Crystal	Case	Theory	Remark	Energy change from the stoichiometric interface (relative to O2 and F2 at 0 K, uncorrected) [eV per O replaced]
a shorted capacitor of polar (Pca21) Hf0.5Zr0.5O2 (111) between Ru(0001) electrodes	6 cation planes thick, ordered alloy, hcp Ru strained to fit the film, abrupt single-domain model, polarization counted from cubic fluorite, with 1/2 O removed and 1/2 F added for each outermost cation at its top interface, polarized away from the top interface	PBEsol on r2SCAN+rVV10 geometries	not checked against measurements; includes any change in the interface's reconstruction	0.06